* Zn2BeSe3 (P31): HSE06, on r²SCAN+rVV10's cells change in the HSE06 band gap for 1% of stretch in the plane -144 meV
* Zn2ScAlS5 (R3m): HSE06, on optB86b-vdW's cells change in the HSE06 band gap for 1% of stretch in the plane 46 meV